Simulation summary

| formula | system | theory | remark | segregation energy per Be atom from the film center, negative if favored [eV per Be] |
|---|---|---|---|---|
| polar o-phase (Pca21) Hf$_{0.5}$Zr$_{0.5}$O$_2$ (001) film with 6 layers of metal ions and vacuum on both sides | polar axis c, Hf and Zr in alternate planes, 1×2 cell, with 2 × (OH⁻ added on the positive face and H⁺ added on the negative face), doped with 1 Be for Hf and 1 O vacancy per 53 Å² cell, dopants in the outermost cation layer at the polarization's positive face | one-shot HSE06 on r²SCAN+rVV10 orbitals and geometries | the same calculation in r2SCAN+rVV10 missed its lab check; includes a lasting rearrangement of the host; the doped film is only metastable with the dopants in the middle; includes a rearrangement of a face with the dopants in the middle | -0.971 |
| m-HfO$_2$ (001) slab in vacuum (P21/c, 6 cation layers) | 2×1 cell, bare, doped with 1 Be for Hf and 1 O vacancy per 53 Å² cell, dopants in the second cation layer | r²SCAN+rVV10 | this method missed its lab check; the doped film is only metastable with the dopants in the middle | -1.140 |
| a free-standing (100) film of 7 cation layers cut from rock salt (Fm-3m) MgO | 3×3 cell, bare, doped with 1 Be for Mg per 79 Å² cell, dopants in the second cation layer | LDA on r²SCAN+rVV10 geometries | the same calculation in r2SCAN+rVV10 missed its lab check | -0.105 |
| (10$\bar{1}$0)-cut slab of B4 (wurtzite, P63mc) ZnO with 6 cationic layers and vacuum on both sides | 2×1 cell, bare, doped with 1 Be for Zn per 34 Å² cell, dopants in the outermost cation layer | one-shot HSE06 on r²SCAN+rVV10 orbitals and geometries | the same calculation in r2SCAN+rVV10 missed its lab check | -0.404 |